Q: What does DFT-r2SCAN give for P_S (site 2 of 2) in rhombohedral Y8C3NS4 (space group R-3m, no. 166) (1/8 substitution)?
A: The lattice constant a is 7.410 Å, the lattice constant c is 18.94 Å, the mean distance from the doped site to its 6 nearest neighbours is 2.776 Å and the change in volume per atom is 0.566 %.

Task: estimate the DFT-r2SCAN result for In_Ca in orthorhombic Ca2SnO4 (space group Pbam, no. 55) (1/8 substitution).
Answer: lattice constant a 5.746 Å, lattice constant b 9.757 Å, lattice constant c 3.268 Å, mean distance from the doped site to its 7 nearest neighbours 2.421 Å and change in volume per atom 0.503 %

Task: estimate the DFT-r2SCAN result for Te_Bi in eulytite (Bi4Si3O12) (1/8 substitution).
Answer: lattice constant a 10.33 Å, mean distance from the doped site to its 3 nearest neighbours 2.049 Å and change in volume per atom 0.629 %

Task: estimate the DFT-r2SCAN result for rhombohedral ordered In0.625Ga0.375As (space group R3, no. 146).
Answer: lattice constant a 10.33 Å and lattice constant c 12.55 Å

Task: estimate the DFT-r2SCAN result for Cu_Ge in double perovskite MgLa2GeO6 (1/4 substitution).
Answer: lattice constant a 5.527 Å, lattice constant c 13.31 Å, mean distance from the doped site to its 6 nearest neighbours 1.921 Å and change in volume per atom 0.012 %

Task: estimate the DFT-r2SCAN result for Pt_Mo in beta-MoB2 (1/8 substitution).
Answer: lattice constant a 3.011 Å, lattice constant c 21.14 Å, mean distance from the doped site to its 10 nearest neighbours 2.445 Å and change in volume per atom 1.085 %

Q: What does DFT-HSE06 give for monoclinic Ba2PdPH (space group P2_1/m, no. 11)?
A: The lattice constant a is 6.915 Å, the lattice constant b is 4.460 Å, the lattice constant c is 8.719 Å, the density is 5.365 g/cm³, the mean distance to the nearest neighbour is 2.387 Å and the β of the conventional cell is 108.1 °.

Q: What does DFT-PBEsol give for In_Sn (site 3 of 4) in hexagonal ZrMn6AlSn5 (space group P-6m2, no. 187) (1/15 substitution)?
A: The lattice constant a is 5.263 Å, the lattice constant c is 8.753 Å, the mean distance from the doped site to its 15 nearest neighbours is 3.059 Å and the change in volume per atom is 0.098 %.